Simulation summary

Sr6Bi3O (space group Cmc21) | r2SCAN+rVV10 | average atomic basin volume of strontium from Bader analysis 25.0 Å^3 | average atomic basin volume of bismuth from Bader analysis 72.4 Å^3 | average atomic basin volume of oxygen from Bader analysis 23.9 Å^3
YAgGa3 (space group I-4m2) | r²SCAN | average atomic basin volume of yttrium from Bader analysis 17.1 Å^3 | average atomic basin volume of silver from Bader analysis 20.8 Å^3 | average atomic basin volume of gallium from Bader analysis 19.0 Å^3
tetragonal Al4MnCr (space group No. 123) | r²SCAN | average atomic basin volume of chromium from Bader analysis 16.7 Å^3 | average atomic basin volume of manganese from Bader analysis 17.4 Å^3 | average atomic basin volume of aluminum from Bader analysis 12.6 Å^3
monoclinic C6H16Cl4N2Pb (space group No. 14) | r2SCAN+rVV10 | average atomic basin volume of nitrogen from Bader analysis 12.9 Å^3 | average atomic basin volume of hydrogen from Bader analysis 5.4 Å^3 | average atomic basin volume of lead from Bader analysis 23.7 Å^3 | average atomic basin volume of carbon from Bader analysis 10.5 Å^3 | average atomic basin volume of chlorine from Bader analysis 34.8 Å^3
tetragonal Al5Ga2Ca2 (space group No. 123) | r²SCAN | average atomic basin volume of calcium from Bader analysis 13.6 Å^3 | average atomic basin volume of gallium from Bader analysis 28.3 Å^3 | average atomic basin volume of aluminum from Bader analysis 18.8 Å^3
triclinic Mo4Nd2O15 (space group No. 2) | r²SCAN | average atomic basin volume of neodymium from Bader analysis 16.3 Å^3 | average atomic basin volume of molybdenum from Bader analysis 10.6 Å^3 | average atomic basin volume of oxygen from Bader analysis 16.6 Å^3
trigonal AlZnNi4Zr2 (space group No. 164) | r²SCAN | average atomic basin volume of zirconium from Bader analysis 13.7 Å^3 | average atomic basin volume of nickel from Bader analysis 16.5 Å^3 | average atomic basin volume of zinc from Bader analysis 13.7 Å^3 | average atomic basin volume of aluminum from Bader analysis 8.0 Å^3
monoclinic bismuth titanate niobate (Bi3TiNbO9) (space group No. 4) | r²SCAN | average atomic basin volume of bismuth from Bader analysis 17.9 Å^3 | average atomic basin volume of titanium from Bader analysis 7.1 Å^3 | average atomic basin volume of niobium from Bader analysis 9.2 Å^3 | average atomic basin volume of oxygen from Bader analysis 13.0 Å^3
triclinic C24H36N2NiO8 (space group No. 1) | r2SCAN+rVV10 | average atomic basin volume of nitrogen from Bader analysis 8.5 Å^3 | average atomic basin volume of hydrogen from Bader analysis 5.6 Å^3 | average atomic basin volume of nickel from Bader analysis 9.1 Å^3 | average atomic basin volume of carbon from Bader analysis 9.2 Å^3 | average atomic basin volume of oxygen from Bader analysis 16.4 Å^3
La4RhIrSe2 (space group P2/m) | r2SCAN+rVV10 | average atomic basin volume of lanthanum from Bader analysis 22.4 Å^3 | average atomic basin volume of rhodium from Bader analysis 30.5 Å^3 | average atomic basin volume of iridium from Bader analysis 32.2 Å^3 | average atomic basin volume of selenium from Bader analysis 33.4 Å^3
Sc4Pt3Ga (space group R-3m) | r²SCAN | average atomic basin volume of scandium from Bader analysis 10.5 Å^3 | average atomic basin volume of platinum from Bader analysis 27.1 Å^3 | average atomic basin volume of gallium from Bader analysis 20.7 Å^3
trigonal AgCuSr6 (space group No. 163) | r²SCAN | average atomic basin volume of strontium from Bader analysis 38.6 Å^3 | average atomic basin volume of copper from Bader analysis 67.8 Å^3 | average atomic basin volume of silver from Bader analysis 68.3 Å^3
orthorhombic InRbCsBr3 (space group No. 65) | r2SCAN+rVV10 | average atomic basin volume of cesium from Bader analysis 37.9 Å^3 | average atomic basin volume of rubidium from Bader analysis 28.9 Å^3 | average atomic basin volume of indium from Bader analysis 31.3 Å^3 | average atomic basin volume of bromine from Bader analysis 41.5 Å^3
hexagonal Pb5P3O12I (space group No. 176) | r²SCAN | average atomic basin volume of lead from Bader analysis 21.7 Å^3 | average atomic basin volume of phosphorus from Bader analysis 2.9 Å^3 | average atomic basin volume of oxygen from Bader analysis 15.4 Å^3 | average atomic basin volume of iodine from Bader analysis 36.0 Å^3
orthorhombic MnCuKSe2S (space group No. 63) | r²SCAN | average atomic basin volume of potassium from Bader analysis 20.4 Å^3 | average atomic basin volume of copper from Bader analysis 12.7 Å^3 | average atomic basin volume of manganese from Bader analysis 10.8 Å^3 | average atomic basin volume of selenium from Bader analysis 31.0 Å^3 | average atomic basin volume of sulfur from Bader analysis 24.1 Å^3
tetragonal BiSn4Pd3Ba2 (space group No. 115) | r²SCAN | average atomic basin volume of barium from Bader analysis 27.2 Å^3 | average atomic basin volume of palladium from Bader analysis 25.0 Å^3 | average atomic basin volume of tin from Bader analysis 26.1 Å^3 | average atomic basin volume of bismuth from Bader analysis 30.7 Å^3
Sc3Zr3In2 (space group Pmmm) | r²SCAN | average atomic basin volume of scandium from Bader analysis 14.3 Å^3 | average atomic basin volume of zirconium from Bader analysis 24.0 Å^3 | average atomic basin volume of indium from Bader analysis 33.4 Å^3
PdAg2Zn3 (space group Cmmm) | r²SCAN | average atomic basin volume of palladium from Bader analysis 17.5 Å^3 | average atomic basin volume of silver from Bader analysis 17.5 Å^3 | average atomic basin volume of zinc from Bader analysis 12.4 Å^3
rhombohedral Bi6AsO12 (space group No. 148) | r²SCAN | average atomic basin volume of bismuth from Bader analysis 18.0 Å^3 | average atomic basin volume of arsenic from Bader analysis 6.3 Å^3 | average atomic basin volume of oxygen from Bader analysis 13.7 Å^3
tetragonal sodium tetrathiovanadate (Na3VS4) (space group No. 114) | r²SCAN | average atomic basin volume of sodium from Bader analysis 9.8 Å^3 | average atomic basin volume of vanadium from Bader analysis 9.7 Å^3 | average atomic basin volume of sulfur from Bader analysis 35.2 Å^3
La2MgAs2 (space group P4/mbm) | r2SCAN+rVV10 | average atomic basin volume of lanthanum from Bader analysis 23.2 Å^3 | average atomic basin volume of magnesium from Bader analysis 16.8 Å^3 | average atomic basin volume of arsenic from Bader analysis 33.0 Å^3
Y2MnInC (space group P4/mmm) | r²SCAN | average atomic basin volume of yttrium from Bader analysis 16.1 Å^3 | average atomic basin volume of manganese from Bader analysis 17.1 Å^3 | average atomic basin volume of indium from Bader analysis 35.4 Å^3 | average atomic basin volume of carbon from Bader analysis 16.4 Å^3
monoclinic C8H20NiO4P2S4 (space group No. 14) | r2SCAN+rVV10 | average atomic basin volume of nickel from Bader analysis 15.7 Å^3 | average atomic basin volume of hydrogen from Bader analysis 6.7 Å^3 | average atomic basin volume of carbon from Bader analysis 9.0 Å^3 | average atomic basin volume of phosphorus from Bader analysis 6.0 Å^3 | average atomic basin volume of oxygen from Bader analysis 14.2 Å^3 | average atomic basin volume of sulfur from Bader analysis 31.4 Å^3
KNaNb2O6 (space group Pm) | r²SCAN | average atomic basin volume of potassium from Bader analysis 15.8 Å^3 | average atomic basin volume of sodium from Bader analysis 8.9 Å^3 | average atomic basin volume of niobium from Bader analysis 9.1 Å^3 | average atomic basin volume of oxygen from Bader analysis 14.1 Å^3
Li2SrTa2O7 (space group Cmcm) | r²SCAN | average atomic basin volume of lithium from Bader analysis 3.1 Å^3 | average atomic basin volume of strontium from Bader analysis 15.3 Å^3 | average atomic basin volume of tantalum from Bader analysis 9.0 Å^3 | average atomic basin volume of oxygen from Bader analysis 14.5 Å^3
triclinic VInTl2F6 (space group No. 2) | r2SCAN+U | average atomic basin volume of thallium from Bader analysis 29.0 Å^3 | average atomic basin volume of indium from Bader analysis 25.5 Å^3 | average atomic basin volume of vanadium from Bader analysis 7.8 Å^3 | average atomic basin volume of fluorine from Bader analysis 14.6 Å^3
monoclinic PtRhAc4Br2 (space group No. 10) | r2SCAN+rVV10 | average atomic basin volume of actinium from Bader analysis 29.4 Å^3 | average atomic basin volume of rhodium from Bader analysis 34.4 Å^3 | average atomic basin volume of platinum from Bader analysis 37.2 Å^3 | average atomic basin volume of bromine from Bader analysis 39.6 Å^3
Pd8PtIn2 (space group C2/m) | r²SCAN | average atomic basin volume of palladium from Bader analysis 15.8 Å^3 | average atomic basin volume of platinum from Bader analysis 17.6 Å^3 | average atomic basin volume of indium from Bader analysis 14.6 Å^3
monoclinic NpBa3O6 (space group No. 12) | r2SCAN+U | average atomic basin volume of barium from Bader analysis 24.8 Å^3 | average atomic basin volume of neptunium from Bader analysis 13.9 Å^3 | average atomic basin volume of oxygen from Bader analysis 15.9 Å^3
orthorhombic RhSrSb (space group No. 62) | r²SCAN | average atomic basin volume of strontium from Bader analysis 18.5 Å^3 | average atomic basin volume of rhodium from Bader analysis 24.5 Å^3 | average atomic basin volume of antimony from Bader analysis 28.0 Å^3
Ca2Au7Al12 (space group P-3) | r²SCAN | average atomic basin volume of calcium from Bader analysis 13.9 Å^3 | average atomic basin volume of gold from Bader analysis 36.0 Å^3 | average atomic basin volume of aluminum from Bader analysis 8.9 Å^3
orthorhombic CuYSe2 (space group No. 62) | r²SCAN | average atomic basin volume of yttrium from Bader analysis 15.1 Å^3 | average atomic basin volume of copper from Bader analysis 14.7 Å^3 | average atomic basin volume of selenium from Bader analysis 32.1 Å^3